DFT results

scandium trialuminide in Pm-3m, randomly placed Ta atoms on Sc sites, c = 12.0/100 per lattice site, or 48% relative to Sc sites only | r2SCAN on PBEsol geometries | N(E_F): 0.41 states/(eV atom)
Ru in P63/mmc, randomly placed Zn atoms on Ru sites, 3.1 per 100 lattice sites | r2SCAN on PBEsol geometries | N(E_F): 0.80 states/(eV atom)
NiSi in Pnma, randomly placed V atoms on Ni sites, 3.1 per 100 lattice sites, or 6% of the Ni sites, begun with parallel moments | r2SCAN on PBEsol geometries (remark: this functional tends to overestimate metals' moments) | N(E_F): 0.30 states/(eV atom)
iridium monosilicide in Pnma, free-standing 1.05 nm diameter [010] nanowire, modeled as a periodic Ir10Si10 cell of 20 atoms | PBEsol + non-self-consistent spin-orbit coupling on rescaled r2SCAN geometries (remark: functionals differ widely on its moments; its moments gain little, and may vanish with more k-points) | N(E_F): 0.628 states/(eV atom)
HfN in Fm-3m, free-standing 0.23 nm thick (100) film, 1 atomic layer | PBEsol on rescaled r2SCAN geometries (remark: functionals differ widely on its moments) | N(E_F): 0.789 states/(eV atom)
wolfram in Im-3m, randomly placed Cu atoms on W sites, concentration of 3.0 per 100 host sites | GGA-PBEsol | N(E_F): 0.48 states/(eV atom)
aluminium in Fm-3m, randomly placed In atoms on Al sites, concentration of 5.8 per 100 host sites | GGA-PBEsol | N(E_F): 0.42 states/(eV atom)
nickel monoaluminide in Pm-3m, randomly placed Ru atoms on Ni sites, c = 11.8/100 per lattice site, or 24% relative to Ni sites only | GGA-PBEsol | N(E_F): 0.44 states/(eV atom)
triniobium aluminide in Pm-3n, free-standing 0.98 nm thick (100) film, 7 atomic planes, Al/Nb termination top and bottom | RPBE on rescaled r2SCAN geometries (remark: functionals differ widely on its moments) | N(E_F): 1.33 states/(eV atom)
elemental rhodium in Fm-3m, free-standing 3.95 nm thick (111) film, number of atomic layers N = 18 | PBEsol on rescaled r2SCAN geometries (remark: functionals differ widely on its moments) | N(E_F): 1.30 states/(eV atom)
Pt2Si in I4/mmm, free-standing 0.63 nm diameter [001] nanowire, 12 atoms per repeat, as Pt8Si4 | RPBE on rescaled r2SCAN geometries | N(E_F): 0.754 states/(eV atom)
tungsten monocarbide in P-6m2, free-standing 3.03 nm thick (10-10) film, 24-atomic-layer slab, asymmetrically terminated, topmost layer C | r2SCAN meta-GGA (remark: magnetic here, unlike the bulk, perhaps spuriously; functionals differ widely on its moments; another spin state competes) | N(E_F): 0.200 states/(eV atom)
cobalt metal in P6_3/mmc, free-standing 0.79 nm thick (0001) film, 4 atomic layers thick, top surface covered by an ordered fluorine overlayer at 9.6 atoms nm⁻² | RPBE on rescaled PBEsol geometries (remark: a lower magnetic state may have been missed) | density of states at the Fermi energy per conductor atom: 0.767 states/(eV atom)
Al3Ir in P6_3/mmc, free-standing 0.92 nm diameter [10-10] nanowire, modeled as a periodic Al24Ir8 cell of 32 atoms | RPBE on rescaled r2SCAN geometries (remark: partly reconstructed from the ideal cut) | N(E_F): 0.427 states/(eV atom)
rhodium aluminide in Pm-3m, free-standing 0.43 nm thick (111) film, 5 atomic planes, top and bottom surfaces terminated by aluminum | r2SCAN meta-GGA | N(E_F): 0.413 states/(eV atom)
tantalum(III) nitride in Fm-3m, free-standing 0.59 nm diameter [110] nanowire, modeled as a periodic Ta4N4 cell of 8 atoms | r2SCAN meta-GGA (remark: magnetic here, unlike the bulk, perhaps spuriously) | N(E_F): 0.148 states/(eV atom)
amorphous Ru45W30C25, melt-quenched | GGA-PBEsol (remark: some light atoms bonded to each other; a learned potential made the glass) | DOS at the Fermi level: 0.65 states/(eV atom)
CuAl in C2/m, randomly placed N atoms on Cu sites, c = 6.0/100 per lattice site, or 12% relative to Cu sites only | r2SCAN on PBEsol geometries (remark: the lattice partly rebuilt itself on relaxing) | N(E_F): 0.23 states/(eV atom)
MoP in P-6m2, free-standing 1.13 nm thick (11-20) film, 7 atomic layers, with 5.6 Cl atoms/nm² adsorbed in an ordered layer on the top face | PBEsol on rescaled r2SCAN geometries (remark: functionals differ widely on its moments) | density of states at the Fermi energy per conductor atom: 0.839 states/(eV atom)
titanium disilicide in Fddd, randomly placed Al atoms on Si sites, c = 2.9/100 per lattice site, or 4% relative to Si sites only | r2SCAN on PBEsol geometries | N(E_F): 0.38 states/(eV atom)
Cu2Al3 in P-3m1, free-standing 0.43 nm thick (10-10) film, 4 atomic layers, both faces Al-terminated | RPBE on rescaled r2SCAN geometries | N(E_F): 0.413 states/(eV atom)
OsAl in Pm-3m, free-standing 2.33 nm thick (110) film, number of atomic layers N = 11 | PBEsol + non-self-consistent spin-orbit coupling on rescaled r2SCAN geometries | N(E_F): 0.715 states/(eV atom)
ScAl in Pm-3m, free-standing 0.78 nm diameter [110] nanowire, 12 atoms per repeat, as Al6Sc6 | r2SCAN meta-GGA (remark: magnetic here, unlike the bulk, perhaps spuriously) | N(E_F): 0.516 states/(eV atom)
tungsten silicide in I4/mmm, free-standing 1.14 nm thick (110) film, 5 atomic layers thick, top surface covered by an ordered chlorine overlayer at 5.6 atoms nm⁻² | PBEsol on rescaled r2SCAN geometries | density of states at the Fermi energy per conductor atom: 0.558 states/(eV atom)